DFT results

formula, symmetry, theory, remark, result
Al₂Ga₃As₂Sb₃, Cm, DFT (LDA), doubtful: the gap is so narrow that the bands may be inverted, CBM effective mass 0.03 m_0
GaAl3B2N6, Cm, DFT (PBEsol), doubtful: it includes the strain energy of another functional's geometry, heat of formation -1.09 eV atom⁻¹